Calculations on the first intermediate along the pathway for aqueous Y–O cleavage by H$_3$PO$_4$ in Y$_2$O$_3$ modeled as the YF$_2$(H$_2$O)-OY(OH)$_2$(H$_2$O) cluster (3 further explicit waters, etchant at 1 mol/L, a path on which the metal first binds the new group; at this point: with the bond whole and a new group other than water on the metal) with ωB97M-V/SMD//B3LYP-D4 yield a Wiberg index of the scissile Y–O bond to the leaving group of 0.48, an intrinsic atomic orbital (IAO) charge on the Y center of 1.46 e and a q$_{IAO}$(leaving O) of -0.81 e.